Calculated properties

Ca2NiTiO6 (calcium nickel titanium oxide) (space group R-3) by HSE06 -> calculated least direct gap 2.10 eV, calculated band gap with spin-orbit coupling 2.06 eV
CaBi(BF4)F6 (space group P21/c) by HSE06 -> calculated least direct gap 5.11 eV, calculated band gap with spin-orbit coupling 5.15 eV, calculated least direct gap with spin-orbit coupling 5.15 eV
O14P4PbPdSi (space group P2_1/m) by r2SCAN -> calculated least direct gap 2.47 eV, calculated band gap with spin-orbit coupling 2.28 eV
Rb2MgNp2S6 (rubidium magnesium neptunium sulfide) (space group C2/m) by HSE06 -> calculated least direct gap 2.58 eV